First-principles data

Crystal	Symmetry	Functional	Result
ScMgIr	P-62m, #189	r²SCAN	states at Fermi level with spin-orbit coupling 0.46 per eV per atom; cohesive energy with spin-orbit coupling 4.67 eV/atom
HfTaCr4	F-43m	r²SCAN	states at Fermi level with spin-orbit coupling 0.53 per eV per atom; cohesive energy with spin-orbit coupling 4.52 eV/atom
Y2IrSi2	P4/mbm	r²SCAN	states at Fermi level with spin-orbit coupling 0.49 per eV per atom; cohesive energy with spin-orbit coupling 5.78 eV/atom
Ca2IrPtN	P4/mmm, #123	r²SCAN	states at Fermi level with spin-orbit coupling 0.28 per eV per atom; cohesive energy with spin-orbit coupling 4.85 eV/atom
TiTaRh	C2/m, #12	r²SCAN	states at Fermi level with spin-orbit coupling 0.69 per eV per atom; cohesive energy with spin-orbit coupling 6.31 eV/atom
V4W3Fe	P4/mmm, #123	r²SCAN	states at Fermi level with spin-orbit coupling 0.53 per eV per atom; cohesive energy with spin-orbit coupling 5.80 eV/atom
MgPtP	Pmc2_1, #26	r²SCAN	states at Fermi level with spin-orbit coupling 0.17 per eV per atom; cohesive energy with spin-orbit coupling 4.19 eV/atom
MnNi14Pt	Amm2, #38	r²SCAN	states at Fermi level with spin-orbit coupling 1.02 per eV per atom; cohesive energy with spin-orbit coupling 4.56 eV/atom
YbIrGe3	I4mm, #107	r²SCAN	states at Fermi level with spin-orbit coupling 0.78 per eV per atom
Hf3NbS8	R-3m, #166	r²SCAN+rVV10	states at Fermi level with spin-orbit coupling 0.18 per eV per atom; cohesive energy with spin-orbit coupling 5.79 eV/atom
Ba2ScPd3Sb4	P-4m2, #115	r²SCAN+rVV10	states at Fermi level with spin-orbit coupling 0.34 per eV per atom
NbPdPt	Imm2, #44	r²SCAN	states at Fermi level with spin-orbit coupling 0.59 per eV per atom
Hf3NbSe8	R-3m, #166	r²SCAN+rVV10	states at Fermi level with spin-orbit coupling 0.19 per eV per atom
Mg2Rh3Bi	P-3m1, #164	r²SCAN	states at Fermi level with spin-orbit coupling 0.39 per eV per atom
Hf8In	I4/mmm, #139	r²SCAN	states at Fermi level with spin-orbit coupling 0.85 per eV per atom
Zr10CuSn7	P-31m, #162	r²SCAN	states at Fermi level with spin-orbit coupling 0.56 per eV per atom
Ti2TaMo	Immm, #71	r²SCAN	states at Fermi level with spin-orbit coupling 1.04 per eV per atom
PtAu4	Cmmm, #65	r²SCAN	states at Fermi level with spin-orbit coupling 0.37 per eV per atom
V12RhSn3	Pmmm, #47	r²SCAN	states at Fermi level with spin-orbit coupling 0.90 per eV per atom
TaRu3	P6_3/mmc, #194	r²SCAN	states at Fermi level with spin-orbit coupling 1.22 per eV per atom; cohesive energy with spin-orbit coupling 6.65 eV/atom
Sc6HfZr2	C2/m, #12	r²SCAN	states at Fermi level with spin-orbit coupling 1.15 per eV per atom; cohesive energy with spin-orbit coupling 4.56 eV/atom
CuTiTaS4	Imma, #74	r²SCAN	states at Fermi level with spin-orbit coupling 0.46 per eV per atom; cohesive energy with spin-orbit coupling 5.14 eV/atom
Hf4Ni2Ga5	P2/m	r²SCAN	states at Fermi level with spin-orbit coupling 0.43 per eV per atom
LaHfZrIr2	I-4m2, #119	r²SCAN	states at Fermi level with spin-orbit coupling 0.82 per eV per atom; cohesive energy with spin-orbit coupling 6.53 eV/atom
Ba2ZnSb	Amm2, #38	r²SCAN+rVV10	states at Fermi level with spin-orbit coupling 0.46 per eV per atom
RbMnUSe3	Cmcm, #63	r²SCAN+rVV10	states at Fermi level with spin-orbit coupling 0.22 per eV per atom
Pt2Ge	P4/nmm, #129	r²SCAN	states at Fermi level with spin-orbit coupling 0.18 per eV per atom
Sr2IrZn	R3m, #160	r²SCAN+rVV10	states at Fermi level with spin-orbit coupling 0.83 per eV per atom
Hf2Co2Ir2GaAl	P-4m2	r²SCAN	states at Fermi level with spin-orbit coupling 0.27 per eV per atom
BaMg2AuGa	I4mm	r²SCAN	states at Fermi level with spin-orbit coupling 0.67 per eV per atom
Hf5MoFe4	P4/mmm, #123	r²SCAN	states at Fermi level with spin-orbit coupling 0.62 per eV per atom
Mg3Au4Ga	P4/mmm, #123	r²SCAN	states at Fermi level with spin-orbit coupling 0.25 per eV per atom